First-principles data

thermal (plasma-free) ALD of Ru on Ru(0001), Ru(dmbd)(CO)3 + N2H4 chemistry, doses: 10 Pa for 2 s then 100 Pa for 10 s, with 5 s purges, dmbd: 2,3-dimethylbutadiene / a mean-field microkinetic model on r2SCAN+rVV10//rev-vdW-DF2 (worse than guessing on published processes) (remark: this model missed its lab check; the model has no sink for the precursor's carbon, so any that stays limits growth; no growth of Ru, with solid C favoured; that may be false, as this functional puts deposition too far uphill; not yet steady) / net growth per cycle of ruthenium at a deposition temperature of 100 °C: 0.00 atoms/nm²